Formula; Space group; Functional; Density of states N(E) averaged over approximately EF ± 0.2 eV [states/eV per atom]
Ir4Ga3Ge; P4/mmm; PBEsol; 0.621